At the r2SCAN level, Al4 Ca2 Ge2 Pt1 in I4/mmm shows a number of 4p electrons per germanium atom in filled states of 3.6 and a mean energy of the filled germanium 4p states measured from the Fermi level of -3.00 eV.
According to r2SCAN+SOC, Ce1 S3 in P2_1/m has a VB spin splitting of 0.00 meV, a linear spin-splitting coefficient for holes of 0.00 eV Å, a CB spin splitting of 0.00 meV and a conduction-band spin-splitting constant α of 0.00 eV Å.
According to r2SCAN, B7 Co4 Ta3 in Cmcm has a Ta 5d projected DOS at the Fermi level (states/eV per Ta atom) of 0.38, a Co 3d projected DOS at the Fermi level (states/eV per Co atom) of 0.75 and a B 2p projected DOS at the Fermi level (states/eV per B atom) of 0.092.
At the r2SCAN level, Ge2 In3 Mg3 Rh1 in P-62m shows an optical dielectric constant (real part, 633 nm) of -0.61 and an ε2 at 633 nm of 30.
At the r2SCAN+U level, F6 Fe1 Ga1 K1 in C2/c shows a V/N of 15.4 Å3/atom.
According to r2SCAN, LaTcRhSi2 in I-4m2 has a principal EFG component Vzz at the La site of -17.6 ×10²¹ V/m², a lanthanum electric field gradient (EFG) asymmetry parameter of 0.00, a magnitude of e²qQ/h at the La site of 87.5 MHz, a position of the highest-frequency peak in the lanthanum NQR spectrum of 18.7 MHz, a principal EFG component Vzz at the Tc site of 7.02 ×10²¹ V/m² and a technetium electric field gradient (EFG) asymmetry parameter of 0.00.
At the r2SCAN level, Ga1 Pd7 Te2 in I4/mmm shows a number of 4d electrons per palladium atom in filled states of 9.3, a mean energy of the filled palladium 4d states measured from the Fermi level of -3.13 eV, a number of 4s electrons per gallium atom in filled states of 1.2, a mean energy of the filled gallium 4s states measured from the Fermi level of -6.93 eV, a number of 4p electrons per gallium atom in filled states of 2.0 and a mean energy of the filled gallium 4p states measured from the Fermi level of -4.15 eV.
At the r2SCAN level, In2 La3 Ni1 Rh2 Sn1 in Amm2 shows a resistivity–mean free path product along the worst axis of 35.7 ×10⁻¹⁶ Ω m².
According to r2SCAN, Al2 Ba3 Si4 in C2/m has a C11 of 74.2 GPa, a C12 of 39.7 GPa, a C13 of 21.0 GPa, a C22 of 108 GPa, a C23 of 14.8 GPa and a C33 of 120 GPa.
According to r2SCAN, Y4InC2S in P-6m2 has a modulus of rigidity of 53.2 GPa, an elastic modulus (E) of 132 GPa, a Poisson ratio of 0.25, a density of 5.15 g/cm3, a bulk modulus of 86.7 GPa and an A^U of 0.23.
At the r2SCAN level, Bi1 Ga1 O3 in Pcca shows a principal EFG component Vzz at the Bi site of -45.2 ×10²¹ V/m², a bismuth electric field gradient (EFG) asymmetry parameter of 0.10, a magnitude of e²qQ/h at the Bi site of 461 MHz, a position of the highest-frequency peak in the bismuth NQR spectrum of 76.8 MHz, a principal EFG component Vzz at the Ga site of -3.87 ×10²¹ V/m² and a gallium electric field gradient (EFG) asymmetry parameter of 0.40.
At the r2SCAN shifted to the HSE06 gap level, BaYIO6 in P312 shows an index of refraction at 589 nm for light polarized perpendicular to the c-axis of 1.81 and a c-axis refractive index at 589 nm of 1.76.